According to r2SCAN+rVV10, K$_{3}$La$_{2}$HoTe$_{6}$ [C2/m] has a K 3p PDOS per atom integrated over occupied states of 6.0, a potassium 3p band centre (filled states only, valence band top at zero) of -13.51 eV, a La 5d PDOS per atom integrated over occupied states of 1.8, a La 4f PDOS per atom integrated over occupied states of 0.2, a lanthanum 4f band centre (filled states only, valence band top at zero) of -0.80 eV and a Ho 5d PDOS per atom integrated over occupied states of 1.8.
According to DFT-r2SCAN, Y$_{5}$Al$_{2}$Bi [I4/mcm] has a Bi 6p PDOS per atom integrated over occupied states of 3.8 and a mean energy of the filled bismuth 6p states measured from the Fermi level of -3.11 eV.
At the DFT-r2SCAN level, Rh$_{14}$CuZn [P4/mmm] shows a Rh 4d PDOS per atom integrated over occupied states of 8.2, a mean energy of the filled rhodium 4d states measured from the Fermi level of -2.96 eV, a Cu 3d PDOS per atom integrated over occupied states of 9.7, a mean energy of the filled copper 3d states measured from the Fermi level of -2.66 eV, a Zn 3d PDOS per atom integrated over occupied states of 10 and a mean energy of the filled zinc 3d states measured from the Fermi level of -7.06 eV.
At the r2SCAN+rVV10 level, C6H5N3O4 [P-1] shows a N 2p PDOS per atom integrated over occupied states of 2.3 and a nitrogen 2p band centre (filled states only, valence band top at zero) of -6.97 eV.